1. trigonal Au<sub>2</sub>AgInSb (11-20) (P3m1), film thickness 4.3 Å: PBEsol (remark: doubtful) workfunction 4.43 eV
2. monoclinic AgCuO<sub>2</sub> (010) (P2<sub>1</sub>/c), film thickness 9.8 Å: PBEsol workfunction 5.77 eV
3. TaIr, (101) film, about 11 Å thick ({210} on the underlying cubic axes), with Pd for the outermost Ir: HSE06 workfunction 4.50 eV
4. cubic CaTl<sub>3</sub> (111) (Pm-3m), film thickness 5.5 Å: LDA (remark: doubtful) workfunction 3.91 eV
5. LaPt2Ge (Cmcm), (001) surface, 12.5 Å film: HSE06 workfunction 3.49 eV
6. tetragonal Pt<sub>4</sub>Pd<sub>5</sub>Ge<sub>4</sub> (101) (I4/m), film thickness 3.7 Å: HSE06 workfunction 4.70 eV
7. CaHg2 (P6/mmm), (11-20) surface, 12.2 Å film: TASK workfunction 3.39 eV
8. IrGe (Pnma), (100) surface, 11.1 Å film: SOGGA workfunction 4.78 eV
9. orthorhombic InGa<sub>2</sub>P<sub>2</sub>Sb (010) (Imm2), film thickness 6.2 Å: PBEsol workfunction 4.68 eV
10. tetragonal La<sub>2</sub>ScZn (110) (P4mm), film thickness 10.0 Å: rMS-RPBEl workfunction 2.78 eV
11. orthorhombic PdZn<sub>5</sub> (010) (Amm2), film thickness 4.2 Å: r2SCAN workfunction 4.19 eV
12. Mg3Au2Ag2 (R-3m), (0001) surface, 20.1 Å film: r2SCAN (remark: doubtful) workfunction 3.84 eV
13. TaAuAg, (110) film, about 8 Å thick, with Cd for the outermost Ag: PBEsol workfunction 4.58 eV
14. monoclinic Sc<sub>5</sub>ZrSb<sub>6</sub> (010) (C2/m), film thickness 18.4 Å: r2SCAN workfunction 3.99 eV
15. NbMn2S6 (C2/m), sheet, 1 layer: HSE06+D3(BJ) workfunction 5.40 eV
16. monoclinic SrAu<sub>2</sub>Sn<sub>2</sub> (010) (P2<sub>1</sub>/m), film thickness 9.2 Å: PBEsol (remark: doubtful: the cells may differ in a second way, such as a distortion that only some of them made, so their differences needn't come from the stated change) workfunction 3.92 eV